crystal & space group & theory & result & experimental value \\
\hline
Al$_2$InP$_3$ & Imm2, no. 44 & GGA-PBEsol & volumetric mass density 3.302 g/cm^3; mean distance to the closest neighbouring atom 2.390 Å; a-axis length 3.958 Å; b lattice parameter 11.87 Å; cell parameter along the c axis 5.602 Å; average nearest-neighbor distance at the 4-coordinate Al site 2.374 Å & - \\
N$_8$Si$_3$Zr$_3$ & P$\bar{6}$, no. 174 & GGA-PBEsol & volumetric mass density 4.123 g/cm^3; mean distance to the closest neighbouring atom 1.833 Å; a-axis length 8.335 Å; cell parameter along the c axis 3.146 Å; average nearest-neighbor distance at the 4-coordinate Zr site 2.036 Å & - \\
HfSe2 & P21/c & GGA-PBE & volumetric mass density 7.858 g/cm^3; mean distance to the closest neighbouring atom 2.669 Å; a-axis length 6.424 Å; b lattice parameter 6.694 Å; cell parameter along the c axis 6.696 Å; β (conventional cell) 99.01 degrees & HfSe2 (P-3m1): density = 7.46 g/cm³ \\
GeMoSi & I4mm, no. 107 & GGA-PBEsol & volumetric mass density 7.742 g/cm^3; mean distance to the closest neighbouring atom 2.617 Å; a-axis length 3.246 Å; cell parameter along the c axis 8.008 Å; average nearest-neighbor distance at the 10-coordinate Mo site 2.653 Å & - \\
LaO$_6$Sc$_2$Y & P4/mmm, no. 123 & GGA-PBEsol & volumetric mass density 5.386 g/cm^3; mean distance to the closest neighbouring atom 2.161 Å; a-axis length 5.651 Å; cell parameter along the c axis 3.994 Å; average nearest-neighbor distance at the 6-coordinate Sc site 1.998 Å & - \\
ordered Hf$_{0.5}$Zr$_{0.5}$O$_2$ & I4$_1$/a, no. 88 & GGA-PBEsol & volumetric mass density 8.380 g/cm^3; mean distance to the closest neighbouring atom 2.064 Å; a-axis length 5.057 Å; cell parameter along the c axis 10.34 Å; minimum Zr–neighbor distance d$_{min}$ 2.073 Å & - \\
CGe$_5$ & P2/m, no. 10 & GGA-PBEsol & volumetric mass density 5.506 g/cm^3; mean distance to the closest neighbouring atom 2.178 Å; a-axis length 6.507 Å; b lattice parameter 3.753 Å; cell parameter along the c axis 9.267 Å; β (conventional cell) 90.08 degrees & - \\
PSb & R3m, no. 160 & GGA-PBEsol & volumetric mass density 5.658 g/cm^3; mean distance to the closest neighbouring atom 2.644 Å; a-axis length 3.922 Å; cell parameter along the c axis 10.10 Å; average nearest-neighbor distance at the 6-coordinate P site 2.832 Å & - \\
SnTe$_2$Zn & R3m, no. 160 & rev-vdW-DF2 & volumetric mass density 5.500 g/cm^3; mean distance to the closest neighbouring atom 2.717 Å; a-axis length 4.283 Å; cell parameter along the c axis 25.04 Å; average nearest-neighbor distance at the 3-coordinate Te site 2.766 Å & - \\
SnGe6Pb & P3m1 & r²SCAN & volumetric mass density 6.021 g/cm^3; mean distance to the closest neighbouring atom 2.543 Å; a-axis length 4.126 Å; cell parameter along the c axis 14.24 Å; average nearest-neighbor distance at the 4-coordinate Pb site 2.813 Å & - \\
AgLaOS & P3m1, no. 156 & GGA-PBE & volumetric mass density 5.450 g/cm^3; mean distance to the closest neighbouring atom 2.427 Å; a-axis length 4.204 Å; cell parameter along the c axis 5.870 Å; average nearest-neighbor distance at the 3-coordinate S site 2.427 Å & AgLaOS (P4/nmm): density = 6.3 g/cm³ (directly measured, not from X-ray cell, measured density) \\
Ga$_2$LiMg & P2/m, no. 10 & r²SCAN & volumetric mass density 4.201 g/cm^3; mean distance to the closest neighbouring atom 2.770 Å; cell parameter along the c axis 7.083 Å; β (conventional cell) 104.2 degrees & - \\